First-principles data

- Co2Au2CuSb (space group P-6m2): AM05 net magnetic moment μ 0.30 μB per atom
- Na2MnTeO6 (space group R3), spins ferromagnetic: DFT (PBEsol) net magnetic moment μ 0.30 μB per atom
- Pr2O2S (praseodymium oxysulphide) (space group P-3m1), +1.5% biaxial strain in the (11-20) plane, other dimensions held: MGGAC net magnetic moment μ 0.80 μB per atom
- TaTi2Se6 (space group C2/m), on the lattice of TaSn2Se6: MVS net magnetic moment μ 0.09 μB per atom
- MnCoAl2 (space group P4/mmm): PBEsol+SOC net magnetic moment μ 0.38 μB per atom
- Ba2Fe2OSe2H2 (space group I4/mmm): OFR2 net magnetic moment μ 0.88 μB per atom
- GdMnRuGe2 (space group I-4m2), +2% biaxial strain in the (001) plane: r2SCAN meta-GGA net magnetic moment μ 0.87 μB per atom
- CsRbRhCl4Br2 (space group I-4m2): MS-PBEl net magnetic moment μ 0.11 μB per atom
- Pd2MnGa (space group Fm-3m): WC net magnetic moment μ 1.01 μB per atom
- WCr2PtC (space group P4/mmm), -0.5% biaxial strain in the (001) plane: r2SCAN meta-GGA net magnetic moment μ 0.00 μB per atom
- FeS (ferrous sulfide) (space group P-6m2): PBEsol+SOC (remark: not the ground state) net magnetic moment μ 1.13 μB per atom
- TaCo2 (space group Fd-3m), on the lattice of PuCo2: rev-vdW-DF2 net magnetic moment μ 0.25 μB per atom